Crystal & Symmetry & System & Method & Remark & Result \\
\hline
ordered Ca2CdAs0.5P0.5Sb & Cm & - & DFT-r2SCAN & - & average volume per atom 27.6 Å^3/atom \\
Sr2TlInI6 & R3 & neutral I_i, 30-atom supercell, referenced to the pure elements & DFT-PBEsol & - & energy of formation -0.13 eV \\
Be17Zr2 & R-3m & neutral V_Be (10-fold site), 38-site supercell & HSEsol+SOC & - & mean density of states in a window of roughly ±0.4 eV centred on E_F 0.153 states/eV per atom \\
Ra2Sn(110) surface & Fm-3m & 9.0 Å thick film & r²SCAN+SOC & doubtful & E_vac − E_F 2.66 eV \\
Ni3InAl2 & P4/mmm & (101) surface, 11.1 Å film & DFT (LDA) & - & theoretical energy band gap 0.00 eV \\
BaCdOPo & P63mc & - & DFT-PBEsol & - & direction-averaged hole mass m_h (harmonic mean) 0.190 m_e; Hill shear modulus 17.22 GPa; VRH-averaged elastic modulus E 45.11 GPa; c11 72.45 GPa; c12 40.12 GPa \\
Sc10In3Sb3 & P-62m & Hf_Sc (next to 3 In, 3 Sb and 2 Sc), on 1 of 20 sublattice sites & HISS & - & mean density of states in a window of roughly ±0.4 eV centred on E_F 0.480 states/eV per atom \\
TaP & I41md & (100) surface, 9.9 Å film & DFT-r2SCAN & - & average nearest-neighbor distance 2.468 Å; slab thickness d between the centres of the outermost atoms 8.479 Å; minimum atomic pair distance r_min 2.373 Å \\
Cd3Zn4Te7 & R3m & Ag_Cd (site 2 of 3), on 1 of 9 sublattice sites & r²SCAN+D3(BJ) & doubtful: the moment doesn't fit the electron count, so bands are partly filled on this k-mesh & total spin magnetic moment of the cell 0.556 Bohr magnetons; maximum local spin moment 0.066 Bohr magnetons \\
MgRh4Zn2In & P4/mmm & Au_Mg, on 1 of 4 sublattice sites & r²SCAN+SOC & - & energy of substitution 1.50 eV \\
Ca2Ir3RhP4 & C222 & S_P (site 1 of 3), on 1 of 12 sublattice sites & HSE12s & - & mean density of states in a window of roughly ±0.4 eV centred on E_F 0.288 states/eV per atom \\
Ti5Ni6Al(001) surface & Immm & 6.0 Å thick film & DFT-PBEsol & - & E_vac − E_F 3.93 eV \\
Mn2VCo6Ge3 & Immm & - & rev-vdW-DF2 & doubtful: it includes the strain energy of another functional's geometry & formation energy from the elements -0.24 eV/atom \\
HfSnS4 & P-3m1 & neutral V_S (site 2 of 4), 36-site supercell & r²SCAN+D3(BJ) & - & average displacement of first-nearest-neighbor atoms away from the defect site 0.319 Å; max. displacement of host atoms 0.344 Å \\
ScHfIrCu(110) surface & F-43m & 11.4 Å thick film & r²SCAN+D3(BJ) & - & E_vac − E_F 3.89 eV \\
Ti2Pt2InSb & I-42d & - & PBEsol+DMFT & - & max. long-lived d moment (PM state) 0.000 Bohr magnetons; instantaneous d-shell moment (maximum over sites) 1.599 Bohr magnetons \\